According to ωB97M-V//r²SCAN+rVV10, the reaction Al* + 3 F* + 2 THF(g) → Al vacancy + AlF3(THF)2(g) at a top Al atom (originally bonded to 5 F) on surface site with coordination number 5 on α-AlF3(01-12) (1.92 nm² supercell) (remark: not checked against measurements) has an overall reaction energy per removed atom of 2.92 eV.
According to r²SCAN+rVV10, the reaction La* + 3 F* + pyridine(g) → La vacancy + LaF3(py)(g) (py = pyridine) at a top La atom (originally bonded to 9 F) on LaF3 (0001) surface (1.33 nm² supercell) (remark: not checked against measurements) has an overall reaction energy per removed atom of 5.24 eV.
At the rev-vdW-DF2//r²SCAN+rVV10 level, the etch reaction TiO2(s) + 4 HCOOH(g) → Ti(HCOO)4(g) + 2 H2O(g) of solid TiO2 (I41/amd) (remark: only r2SCAN+rVV10 has a lab check's verdict) shows an overall reaction energy per removed atom of 0.83 eV.
At the rev-vdW-DF2//r²SCAN+rVV10 level, the etch reaction NiCl2(s) + 2 PF3(g) → NiCl2(PF3)2(g) of solid NiCl2 (R-3m) (remark: only r2SCAN+rVV10 has a lab check's verdict) shows an overall reaction energy per removed atom of 0.17 eV.
According to HSE06-D3(BJ)//r²SCAN+rVV10, the reaction Hf* + 4 F* + 2 H2(g) → Hf vacancy + HfH2F2(g) + 2 HF(g) at a top Hf atom (originally bonded to 6 F) on non-crystalline HfF4 (1.39 nm² supercell) (remark: r2SCAN+rVV10 missed its lab check on which materials etch; one site of one small amorphous model) has an overall reaction energy per removed atom of 6.83 eV.
According to r²SCAN+rVV10, the reaction Hf* + 4 F* + 4 H2(g) → Hf vacancy + HfH4(g) + 4 HF(g) at a top Hf atom (originally bonded to 6 F) on HfF4 (100) surface (1.52 nm² supercell) (remark: this method missed its lab check on which materials etch) has an overall reaction energy per removed atom of 13.27 eV.
According to rev-vdW-DF2//r²SCAN+rVV10, the reaction Al* + 3 HCl(g) + PMe3(g) → Al vacancy holding 3 H + AlCl3(PMe3)(g) at a top Al atom (originally bonded to 3 O) on α-Al2O3 (0001), clean surface (1.37 nm² supercell) (remark: not checked against measurements) has an overall reaction energy per removed atom of -2.73 eV.
According to HSE06-D3(BJ)//r²SCAN+rVV10, the reaction Ca* + 2 F* + CH4(g) → Ca vacancy + CaF(CH3)(g) + HF(g) at a top Ca atom (originally bonded to 7 F) on CaF2 (111) surface (1.52 nm² supercell) (remark: r2SCAN+rVV10 missed its lab check on which materials etch) has an overall reaction energy per removed atom of 9.09 eV.
At the r²SCAN+rVV10 level, the reaction Zr* + 4 F* + 2 Al(CH3)3(g) → Zr vacancy + ZrF2(CH3)2(g) + 2 AlF(CH3)2(g) at a top Zr atom (originally bonded to 6 F) on β-ZrF4(-111) surface (1.80 nm² supercell) (remark: this method missed its lab check on which materials etch) shows an overall reaction energy per removed atom of 3.28 eV.
At the ωB97M-V//r²SCAN+rVV10 level, the reaction Zr* + 4 F* + H2(g) → Zr vacancy + ZrHF3(g) + HF(g) at a top Zr atom (originally bonded to already come out onto the surface, 6.4 Å from its site, and has 6 F) on fluorine-terminated m-ZrO2(-111) with a F surface density of 18.0 nm⁻² (1.33 nm² cell of a rebuilt version of the surface) (remark: r2SCAN+rVV10 missed its lab check on which materials etch; the surface has many rebuilt forms, and lower ones may exist; the surface is metastable, as it has a lower form) shows an overall reaction energy per removed atom of 4.65 eV.
At the r²SCAN+rVV10 level, the reaction Mg* + 2 Cl* + Hacac(g) → Mg vacancy + MgCl(acac)(g) + HCl(g) at a top Mg atom (originally bonded to 5 Cl) on MgCl2 (10-14) surface (1.56 nm² supercell) (remark: this method missed its lab check on which materials etch) shows an overall reaction energy per removed atom of 2.70 eV.
According to r²SCAN+rVV10, the etch reaction ZnO(s) + 2 HCl(g) + 2 pyridine(g) → ZnCl2(py)2(g) + H2O(g) (py = pyridine) of solid ZnO (P63mc) has an overall reaction energy per removed atom of -2.07 eV.
According to RPBE//r²SCAN+rVV10, the reaction Hf* + 4 F* + CO(g) → Hf vacancy + HfF4(CO)(g) at a top Hf atom (originally bonded to already come out onto the surface, 6.3 Å from its site, and has 6 F) on fluorine-terminated m-HfO2(-111) with a F surface density of 18.3 nm⁻² (1.31 nm² cell of a rebuilt version of the surface) (remark: not checked against measurements; the surface has many rebuilt forms, and lower ones may exist; the surface is metastable, as it has a lower form) has an overall reaction energy per removed atom of 0.93 eV.
According to RPBE//r²SCAN+rVV10, the etch reaction ZnF2(s) + 2 Hhfac(g) → Zn(hfac)2(g) + 2 HF(g) of solid ZnF2 (P42/mnm) (remark: only r2SCAN+rVV10 has a lab check's verdict; a structure isn't fully relaxed) has an overall reaction energy per removed atom of 0.55 eV.
According to r²SCAN+rVV10, the reaction In* + 3 F* + 3 Ga(NMe2)3(g) → In vacancy + In(NMe2)3(g) + 3 GaF(NMe2)2(g) at a top In atom (originally bonded to 3 O and 3 F) on fluorinated bixbyite In2O3(111), with 3.4 F per nm² (1.78 nm² cell) (remark: this method missed its lab check on which materials etch) has an overall reaction energy per removed atom of 6.25 eV.
According to ωB97M-V//r²SCAN+rVV10, the reaction Ga* + 3 F* + Sn(acac)2(g) → Ga vacancy + GaF2(acac)(g) + SnF(acac)(g) at a top Ga atom (originally bonded to 5 F) on amorphous GaF3 (1.39 nm² cell) (remark: r2SCAN+rVV10 missed its lab check on which materials etch; one site of one small amorphous model) has an overall reaction energy per removed atom of 1.72 eV.
According to HSE06-D3(BJ)//r²SCAN+rVV10, the etch reaction InF3(s) + H2(g) → InHF2(g) + HF(g) of bulk InF3 (R-3c) (remark: only r2SCAN+rVV10 has a lab check's verdict) has an overall reaction energy per removed atom of 3.24 eV.
According to RPBE//r²SCAN+rVV10, the reaction Ga* + 3 F* + 2 H2O(g) → Ga vacancy + GaF(OH)2(g) + 2 HF(g) at a top Ga atom (originally bonded to 3 F and 2 O) on fluorinated (010)-oriented beta-phase Ga2O3, fluorine areal density 11.6×10¹⁴ cm⁻² (1.37 nm² supercell) (remark: r2SCAN+rVV10 missed its lab check on which materials etch; the surface is metastable, as it has a lower form) has an overall reaction energy per removed atom of 2.62 eV.